[r²SCAN] ordered Mg0.5Zn0.5O [R3m], 8 GPa: effective mass of electrons = 0.30 m_0
[GFN1-xTB (tight binding)] ordered In0.6Ga0.4P [R3m], uniaxial strain ∥ [11-20]: -1.5%: volume = 24.4 A^3/atom
[PET-MAD-S 1.6+D3(BJ) (machine-learned potential)] Na2TaNbS6 [Fm-3m]: volume = 22.2 A^3/atom
[PBE] hcp Ru [P63/mmc], +3.38% shear strain between [0001] and [1-100] (remark: without LO-TO splitting): highest phonon wavenumber at q = 0 (without LO–TO splitting) = 256 1/cm
[PBE] vacancy-ordered double perovskite Cs2PbCl6 [Fm-3m]: lowest zone-centre optic mode frequency (negative when imaginary) = 31.66 1/cm, mean electronic dielectric constant ε∞ = 3.000, zero-frequency electronic refractive index (directional average) = 1.732, linear birefringence (e-ray index minus o-ray index) = 0.000
[r2SCAN+rVV10] Hf2SSe2Te [P3m1], +3.38% shear, axes [11-20] and [0001] (remark: doubtful): density of states N(E) averaged over approximately EF ± 0.2 eV = 0.119 states/eV per atom
[LDA] SrFeCO2 [P4/mmm], ferromagnetically ordered: net spin moment = 0.34 μB per atom
[PBE] MgCu2Te2 [P-4m2]: enthalpy of formation = -0.27 eV/atom